compound, symmetry, case, theory, result
Au4In3SnSb4, "Cm, no. 8", "point defect Ag_In (next to 4 Au, 3 Sb and 3 Sn), 1 of 9 replaced", PBEsol, density of states within about 0.4 eV of the Fermi level 0.356 states/eV per atom
Hf2V3Pt, "R-3m, no. 166", "point defect Pt_V (q = 0), 24-atom supercell", HSE06, density of states within about 0.4 eV of the Fermi level 0.607 states/eV per atom
Ta2W3Mo2, C2/m, "Sc substituting for Ta, 25% Sc", WC, density of states within about 0.4 eV of the Fermi level 0.553 states/eV per atom
CoNi4, "I4/m, no. 87", -, PBEsol+SOC, "density of states within about 0.4 eV of the Fermi level 1.357 states/eV per atom; largest spin moment on one atom 1.718 μB; largest orbital moment on one atom, in size 0.073 μB"
V3Ag2, "I4/mmm, no. 139", "point defect Ti_V (8-fold site), 1 of 15 replaced", PBEsol, density of states within about 0.4 eV of the Fermi level 0.839 states/eV per atom
IrCuZn6, "Pmm2, no. 25", "point defect Hg_Zn (site 1 of 4), 1 of 24 replaced", r2SCAN, density of states within about 0.4 eV of the Fermi level 0.282 states/eV per atom
Sr2Au4AlSn3, "P-4m2, no. 115", "point defect V_Au (q = 0) (site 2 of 3), 30-atom supercell", r2SCAN, density of states within about 0.4 eV of the Fermi level 0.409 states/eV per atom
ordered ScAs0.5Sb0.5, "R-3m, no. 166", -, LAK, density of states within about 0.4 eV of the Fermi level 0.165 states/eV per atom
rock-salt TaC, "Fm-3m, no. 225", "point defect Re_Ta, 1 of 16 replaced", PBEsol, density of states within about 0.4 eV of the Fermi level 0.325 states/eV per atom
ZrIrIn5, "P4/mmm, no. 123", "point defect V_Ir (q = 0), 28-atom supercell", r2SCAN+SOC, density of states within about 0.4 eV of the Fermi level 0.416 states/eV per atom
Ta2CuAl5, "P4/mmm, no. 123", "point defect Au_Cu, 1 of 4 replaced", r2SCAN+rVV10, density of states within about 0.4 eV of the Fermi level 0.510 states/eV per atom
CaAg6Ga4, P-6m2, "Ge substituting for Ga (9-fold site), 1 in 12", r2SCAN, density of states within about 0.4 eV of the Fermi level 0.338 states/eV per atom